Relaxed structures from a DFT study of P on B's site at the P core of the 30° Shockley partial in BP (F-43m)

They can include metastable forms and reference structures, such as a clean host or a free molecule. Learned potentials proposed many of the starting structures, and made any amorphous part.

The defect in the dipole's cell (B287P289, charge +2), relaxed in r2SCAN:
576
Lattice="17.1489 -15.7539 0.7958 16.2748 15.7539 -0.6512 0 0 12.8304" pbc="T T T"
P 10.005 7.548 -0.248
B 11.879 8.192 -0.156
B 22.994 8.181 -0.194
B 13.823 2.946 -0.053
P 13.772 4.912 -0.103
P 19.336 4.908 -0.083
B 15.627 5.561 -0.083
B 21.173 5.568 -0.124
P 15.608 7.526 -0.094
P 21.154 7.52 -0.133
B 17.462 8.174 -0.089
P 17.464 10.137 -0.067
P 11.893 10.168 -0.136
B 13.769 10.808 -0.076
B 19.316 10.786 -0.083
P 17.547 2.289 -0.015
B 19.38 2.948 -0.04
P 19.334 12.748 -0.03
P 13.814 12.775 -0.012
B 15.688 13.43 0.013
P 15.799 -0.335 0.085
B 12.151 0.318 0.076
B 17.626 0.325 0.065
B 10.373 -2.392 0.249
B 21.471 -2.28 0.212
P 10.413 -0.441 0.281
P 23.418 -5.543 0.36
B 8.577 -5.042 0.384
B 25.289 -4.862 0.448
P 8.578 -3.135 0.395
P 25.293 -2.858 0.406
P 6.716 -5.639 0.474
B 4.899 -2.355 0.582
B 27.21 -2.252 0.729
P 4.932 -0.356 0.729
B 3.157 0.337 0.796
P 32.962 -0.337 0.928
B 31.148 0.335 0.97
P 3.354 2.314 0.96
B 5.255 2.958 1.038
P 27.367 -0.283 1.089
P 5.298 4.93 1.102
B 27.6 3.021 1.229
P 27.62 4.962 1.258
B 7.178 5.562 1.26
B 9.068 8.216 1.323
P 9.146 2.245 1.428
P 25.769 2.393 1.412
P 10.962 4.908 1.422
B 23.935 5.603 1.375
P 23.923 7.541 1.383
B 11.002 2.934 1.489
B 22.143 2.965 1.505
P 16.561 4.906 1.531
P 22.106 4.923 1.467
B 12.826 5.563 1.48
B 18.407 5.559 1.521
P 12.813 7.536 1.464
P 18.385 7.518 1.511
B 14.678 8.182 1.505
B 20.231 8.169 1.483
P 14.688 10.15 1.529
P 20.227 10.122 1.502
B 16.55 10.799 1.547
B 20.408 0.333 1.641
P 14.766 2.289 1.58
P 20.319 2.296 1.564
B 16.609 2.944 1.576
P 16.587 12.765 1.606
B 18.443 13.423 1.6
B 16.821 -12.771 1.747
P 7.652 -0.561 1.68
P 13.044 -0.351 1.725
P 18.579 -0.33 1.671
P 24.076 -0.275 1.668
B 9.365 0.289 1.74
B 14.868 0.326 1.679
P 14.965 -13.434 1.754
P 16.865 -10.807 1.806
B 18.725 -10.152 1.823
P 18.744 -8.185 1.847
B 15.035 -7.533 1.843
P 15.024 -5.574 1.832
B 16.867 -4.915 1.821
P 16.828 -2.953 1.775
B 13.121 -2.314 1.79
B 18.669 -2.293 1.772
B 13.186 -10.143 1.854
P 13.192 -8.19 1.872
B 20.606 -7.532 1.888
P 20.601 -5.562 1.87
B 11.322 -4.956 1.889
B 22.461 -4.899 1.929
P 11.304 -3.002 1.867
P 22.431 -2.926 1.863
B 24.284 -2.232 1.922
P 24.35 -8.2 2.028
B 9.498 -7.573 1.97
P 9.492 -5.634 1.981
B 7.643 -2.458 1.987
B 25.764 0.535 1.987
P 26.232 -5.545 2.096
B 5.795 -4.991 2.101
P 5.801 -3.049 2.139
B 28.116 -4.92 2.252
P 28.154 -2.947 2.32
B 6.011 0.302 2.305
B 30.056 -2.313 2.395
P 2.255 -0.344 2.382
B 0.442 0.333 2.422
P 30.243 -0.334 2.56
B 28.465 0.337 2.636
P 6.205 2.266 2.633
P 28.513 2.331 2.777
B 8.121 2.872 2.935
P 8.13 4.878 2.9
B 26.699 5.612 2.884
B 24.84 3.112 2.979
P 24.841 5.012 2.974
B 10.003 5.553 2.99
P 10.004 7.544 2.96
B 23.001 8.174 3.014
P 11.964 2.279 3.139
P 23.057 2.332 3.114
P 13.769 4.909 3.104
P 19.34 4.907 3.124
B 15.625 5.561 3.125
B 21.179 5.566 3.082
P 15.608 7.526 3.113
P 21.157 7.52 3.074
B 11.876 8.192 3.053
B 17.462 8.176 3.118
P 17.468 10.139 3.14
P 11.891 10.17 3.074
B 13.766 10.808 3.135
B 19.321 10.79 3.123
B 23.092 0.354 3.219
P 17.552 2.289 3.191
B 13.815 2.943 3.158
B 19.387 2.947 3.166
P 13.808 12.776 3.201
P 19.352 12.754 3.174
B 15.68 13.43 3.226
P 17.721 -13.437 3.34
P 15.815 -0.334 3.289
P 21.305 -0.316 3.281
B 12.071 0.316 3.304
B 17.645 0.326 3.268
B 14.073 -12.763 3.385
B 19.594 -12.772 3.367
P 14.101 -10.803 3.437
P 19.645 -10.807 3.429
B 15.949 -10.149 3.42
P 15.961 -8.187 3.442
B 17.813 -7.531 3.446
P 17.803 -5.568 3.434
B 14.093 -4.925 3.437
P 14.059 -2.966 3.396
P 19.615 -2.948 3.401
B 15.889 -2.297 3.367
B 21.459 -2.279 3.422
P 10.24 -0.383 3.392
B 21.518 -10.161 3.49
P 10.428 -8.207 3.55
P 21.542 -8.185 3.508
B 12.267 -7.544 3.488
P 12.259 -5.592 3.482
B 19.655 -4.912 3.455
B 10.352 -2.34 3.459
B 23.413 -7.533 3.599
P 23.42 -5.545 3.567
B 8.553 -4.974 3.597
P 8.543 -3.017 3.606
P 25.305 -2.871 3.608
P 6.715 -5.633 3.682
B 25.294 -4.867 3.653
B 4.932 -2.353 3.786
B 27.234 -2.265 3.918
P 5.059 -0.374 3.903
B 25.799 0.53 3.874
B 3.236 0.325 3.972
P 27.477 -0.298 4.189
P 32.938 -0.337 4.159
B 31.12 0.335 4.206
P 3.369 2.306 4.159
B 5.263 2.949 4.231
P 5.304 4.924 4.303
B 27.615 3.027 4.408
P 25.793 2.388 4.478
P 27.624 4.964 4.458
B 7.184 5.555 4.457
B 9.067 8.217 4.529
P 9.117 2.235 4.636
P 10.957 4.901 4.628
B 23.934 5.605 4.609
P 23.923 7.544 4.607
B 10.988 2.925 4.693
B 22.139 2.967 4.723
P 16.562 4.907 4.737
P 22.104 4.924 4.683
B 12.823 5.56 4.687
B 18.407 5.559 4.727
P 12.813 7.532 4.67
P 18.385 7.518 4.717
B 14.678 8.18 4.712
B 20.23 8.169 4.689
P 14.69 10.148 4.735
P 20.226 10.121 4.71
P 24.181 -0.269 4.764
P 14.77 2.289 4.782
P 20.315 2.296 4.781
B 16.611 2.945 4.782
B 16.552 10.799 4.753
P 16.592 12.764 4.809
B 18.45 13.423 4.801
P 13.053 -0.344 4.896
P 18.569 -0.33 4.896
B 14.872 0.325 4.872
B 20.392 0.333 4.872
P 14.959 -13.434 4.969
B 16.817 -12.77 4.961
P 16.863 -10.806 5.015
B 18.723 -10.15 5.033
P 15.024 -5.575 5.041
B 16.867 -4.915 5.03
P 11.299 -2.992 5.048
P 16.827 -2.953 4.984
B 13.12 -2.309 4.988
B 18.666 -2.293 4.983
B 9.265 0.283 4.979
B 13.189 -10.141 5.058
P 13.194 -8.19 5.079
P 18.743 -8.183 5.055
B 15.036 -7.533 5.051
B 20.606 -7.529 5.095
P 20.604 -5.558 5.077
B 11.323 -4.949 5.088
B 22.467 -4.893 5.134
P 22.442 -2.917 5.066
B 24.307 -2.224 5.113
P 24.352 -8.205 5.233
B 9.498 -7.572 5.167
P 9.494 -5.633 5.167
P 26.229 -5.544 5.305
B 5.792 -4.991 5.311
B 7.62 -2.435 5.268
P 5.794 -3.051 5.359
B 28.11 -4.915 5.464
P 28.144 -2.938 5.537
B 30.04 -2.308 5.61
P 2.289 -0.344 5.564
B 0.473 0.333 5.611
B 5.908 0.316 5.558
P 7.606 -0.54 5.659
P 30.156 -0.324 5.795
P 6.182 2.276 5.848
B 28.313 0.36 5.874
P 28.468 2.336 5.99
B 8.112 2.885 6.137
P 8.126 4.883 6.106
B 26.704 5.602 6.09
B 24.902 2.96 6.178
P 24.873 4.931 6.176
B 10.002 5.555 6.194
P 10.005 7.545 6.165
B 22.995 8.185 6.221
P 11.975 2.282 6.334
P 23.083 2.313 6.315
P 13.773 4.912 6.309
P 19.337 4.909 6.332
B 15.627 5.562 6.332
B 21.174 5.569 6.291
P 15.608 7.526 6.32
P 21.155 7.522 6.282
B 11.878 8.191 6.258
B 17.462 8.176 6.325
P 17.466 10.139 6.348
P 11.893 10.168 6.278
B 13.769 10.808 6.339
B 19.317 10.788 6.331
B 23.227 0.358 6.4
P 17.547 2.289 6.399
B 13.822 2.947 6.362
B 19.381 2.949 6.375
P 13.814 12.775 6.403
P 19.339 12.751 6.383
B 15.688 13.43 6.428
P 17.731 -13.437 6.543
P 10.343 -0.373 6.531
P 15.8 -0.335 6.495
P 21.378 -0.318 6.469
B 12.132 0.318 6.479
B 17.627 0.326 6.48
B 14.051 -12.769 6.596
B 19.601 -12.775 6.567
P 14.093 -10.806 6.647
P 19.648 -10.808 6.632
B 15.945 -10.151 6.629
P 17.805 -5.567 6.642
B 14.089 -4.924 6.643
P 14.055 -2.964 6.597
P 19.62 -2.944 6.607
B 15.885 -2.298 6.574
B 21.471 -2.279 6.627
B 21.521 -10.163 6.691
P 15.96 -8.188 6.65
P 21.543 -8.186 6.713
B 12.265 -7.546 6.695
B 17.813 -7.531 6.654
P 12.254 -5.593 6.684
B 19.657 -4.91 6.662
B 10.367 -2.351 6.652
P 10.423 -8.205 6.757
B 23.413 -7.532 6.802
P 23.418 -5.543 6.774
B 8.578 -5.032 6.796
P 8.58 -3.122 6.791
P 25.293 -2.858 6.821
P 6.718 -5.634 6.886
B 25.289 -4.861 6.862
B 4.903 -2.349 6.992
B 27.21 -2.252 7.144
P 4.952 -0.354 7.124
B 3.172 0.335 7.206
P 32.962 -0.337 7.343
B 31.148 0.336 7.386
P 3.355 2.313 7.372
B 5.253 2.96 7.44
P 27.367 -0.283 7.505
P 5.297 4.931 7.512
B 27.6 3.021 7.644
P 27.62 4.962 7.673
B 7.177 5.567 7.655
B 9.068 8.218 7.734
P 9.149 2.256 7.821
P 25.769 2.393 7.827
P 10.965 4.912 7.831
B 23.935 5.604 7.79
P 23.923 7.543 7.797
B 11.005 2.94 7.891
B 22.143 2.965 7.92
P 16.563 4.908 7.945
P 22.106 4.923 7.882
B 12.828 5.566 7.893
B 18.408 5.56 7.936
P 12.815 7.538 7.877
P 18.387 7.52 7.925
B 14.679 8.183 7.92
B 20.232 8.171 7.897
P 20.229 10.125 7.915
P 14.689 10.151 7.943
P 7.666 -0.543 8.009
P 14.769 2.291 7.99
P 20.319 2.296 7.98
B 16.611 2.946 7.991
B 16.551 10.8 7.962
P 16.588 12.766 8.02
B 18.446 13.424 8.013
P 13.05 -0.35 8.102
P 18.579 -0.33 8.087
P 24.076 -0.275 8.083
B 9.376 0.302 8.084
B 14.872 0.328 8.092
B 20.408 0.333 8.057
P 14.965 -13.434 8.17
B 16.821 -12.77 8.162
P 16.865 -10.807 8.221
B 18.725 -10.152 8.238
P 15.024 -5.574 8.246
B 16.867 -4.915 8.236
P 11.305 -3.002 8.243
P 16.828 -2.953 8.189
B 13.123 -2.312 8.199
B 18.669 -2.293 8.187
B 13.186 -10.143 8.269
P 13.192 -8.191 8.287
P 18.744 -8.185 8.262
B 15.036 -7.533 8.258
B 20.605 -7.532 8.302
P 20.601 -5.561 8.285
B 11.323 -4.956 8.299
B 22.461 -4.898 8.343
P 22.431 -2.926 8.278
B 24.284 -2.232 8.337
P 24.35 -8.197 8.439
B 9.497 -7.57 8.385
P 9.491 -5.629 8.39
B 7.646 -2.438 8.38
B 25.764 0.535 8.403
P 26.232 -5.544 8.509
B 5.798 -4.986 8.513
P 5.807 -3.042 8.545
B 28.116 -4.919 8.666
P 28.154 -2.947 8.735
B 6.029 0.302 8.699
B 30.056 -2.313 8.81
P 2.26 -0.343 8.79
B 0.445 0.333 8.836
P 30.243 -0.334 8.975
P 6.196 2.27 9.036
B 28.465 0.337 9.051
P 28.513 2.331 9.193
B 8.1 2.911 9.297
P 8.126 4.91 9.302
B 26.699 5.612 9.299
B 24.84 3.112 9.394
P 24.841 5.012 9.389
B 10.007 5.563 9.397
P 10.006 7.552 9.372
B 23.002 8.176 9.428
P 11.971 2.29 9.537
P 23.057 2.332 9.529
P 13.773 4.914 9.516
P 19.341 4.908 9.539
B 15.628 5.563 9.54
B 21.18 5.567 9.497
P 15.609 7.527 9.527
P 21.158 7.521 9.489
B 11.879 8.195 9.466
B 17.463 8.177 9.533
P 11.892 10.172 9.489
B 13.767 10.809 9.55
B 19.322 10.79 9.537
P 10.343 -0.431 9.618
B 23.092 0.354 9.634
P 17.553 2.289 9.606
B 13.823 2.948 9.572
B 19.387 2.947 9.582
P 17.468 10.14 9.554
P 13.808 12.777 9.616
P 19.352 12.754 9.587
B 15.681 13.431 9.641
P 15.815 -0.334 9.702
P 21.305 -0.316 9.696
B 12.119 0.33 9.706
B 17.645 0.326 9.684
P 17.722 -13.437 9.755
B 14.073 -12.763 9.801
B 19.594 -12.772 9.778
P 19.645 -10.807 9.843
B 15.949 -10.148 9.835
P 17.803 -5.568 9.849
P 14.06 -2.965 9.805
P 19.614 -2.948 9.816
B 15.89 -2.297 9.782
B 21.459 -2.279 9.838
P 14.101 -10.803 9.853
B 21.519 -10.16 9.901
P 15.961 -8.187 9.857
P 21.542 -8.184 9.922
B 12.267 -7.543 9.903
B 17.813 -7.531 9.862
P 12.259 -5.592 9.892
B 14.093 -4.924 9.85
B 19.655 -4.912 9.87
B 10.365 -2.365 9.858
P 10.428 -8.206 9.964
B 23.413 -7.532 10.011
P 23.42 -5.544 9.981
B 8.554 -4.968 10.011
P 8.539 -3.005 9.999
P 25.305 -2.87 10.023
P 6.716 -5.63 10.094
B 25.294 -4.867 10.068
B 4.936 -2.354 10.195
B 27.234 -2.265 10.334
P 5.062 -0.374 10.298
B 25.799 0.53 10.29
B 3.237 0.325 10.383
P 27.477 -0.297 10.604
P 32.94 -0.337 10.572
B 31.122 0.335 10.62
P 3.366 2.307 10.572
B 5.261 2.952 10.639
P 5.302 4.928 10.717
B 27.615 3.027 10.823
P 25.793 2.388 10.893
P 27.625 4.965 10.872
B 7.181 5.562 10.87
B 9.068 8.218 10.945
P 9.093 2.43 11.007
P 10.962 4.925 11.042
B 23.934 5.605 11.024
P 23.923 7.544 11.021
B 11.018 2.944 11.102
B 22.139 2.967 11.138
P 22.104 4.924 11.098
B 12.832 5.566 11.102
B 18.408 5.559 11.142
P 12.814 7.538 11.085
P 18.385 7.518 11.132
B 14.68 8.181 11.127
B 20.23 8.166 11.105
P 20.223 10.119 11.125
P 24.181 -0.269 11.179
P 14.771 2.289 11.197
P 20.315 2.296 11.196
B 16.612 2.945 11.197
P 16.563 4.907 11.152
P 14.69 10.149 11.15
B 16.553 10.799 11.168
P 16.592 12.764 11.224
B 18.451 13.422 11.216
P 13.059 -0.352 11.314
P 18.569 -0.33 11.311
B 14.876 0.326 11.289
B 20.391 0.332 11.288
P 14.96 -13.434 11.384
B 16.818 -12.77 11.375
P 16.863 -10.806 11.431
B 18.724 -10.15 11.447
B 16.866 -4.915 11.445
P 16.826 -2.953 11.399
B 13.126 -2.313 11.404
B 18.666 -2.293 11.398
P 9.246 0.287 11.374
B 13.189 -10.141 11.474
P 13.193 -8.189 11.494
P 18.744 -8.183 11.47
B 15.036 -7.532 11.466
B 20.607 -7.53 11.511
P 15.024 -5.574 11.456
P 20.604 -5.558 11.493
B 11.324 -4.952 11.502
B 22.467 -4.894 11.55
P 11.309 -2.995 11.46
P 22.442 -2.918 11.482
B 24.307 -2.225 11.528
P 24.35 -8.199 11.648
B 9.498 -7.571 11.582
P 9.493 -5.631 11.58
P 26.23 -5.542 11.72
B 5.791 -5.002 11.726
B 7.619 -2.466 11.688
P 5.78 -3.064 11.773
B 28.111 -4.914 11.879
P 28.144 -2.937 11.952
B 30.04 -2.307 12.025
P 2.289 -0.345 11.977
B 0.473 0.333 12.026
B 5.856 0.332 11.976
P 7.458 -0.616 12.201
P 30.157 -0.324 12.21
B 28.314 0.36 12.289
P 6.171 2.284 12.265
P 28.468 2.336 12.405
P 8.119 4.903 12.53
B 26.705 5.602 12.504
B 8.098 2.899 12.576
B 24.903 2.96 12.593
P 24.873 4.931 12.591
B 10.004 5.557 12.615
P 23.083 2.313 12.73
B 23.227 0.358 12.815
P 11.971 2.283 12.763
P 21.378 -0.318 12.884
P 17.731 -13.437 12.958
B 14.051 -12.769 13.011
B 19.602 -12.775 12.982
P 19.649 -10.808 13.048
B 15.945 -10.151 13.044
P 14.054 -2.964 13.018
P 19.62 -2.945 13.022
B 15.885 -2.298 12.991
P 14.093 -10.806 13.062
B 21.522 -10.164 13.109
P 15.96 -8.188 13.065
P 21.543 -8.186 13.129
B 12.264 -7.545 13.11
B 17.813 -7.531 13.07
P 12.253 -5.591 13.102
P 17.804 -5.567 13.057
B 14.089 -4.924 13.06
B 19.658 -4.91 13.077
P 10.423 -8.205 13.171
B 23.413 -7.533 13.221
